Mg$_{3}$STe$_{2}$ in No. 164, under biaxial strain of +1% in the (10-10) plane by r2SCAN (remark: without LO-TO splitting) -> highest zone-center phonon frequency 304 cm⁻¹
AlGa$_{2}$P$_{2}$Sb in No. 8 by HSE06 -> highest zone-centre vibration of the computed cell 432.1 cm⁻¹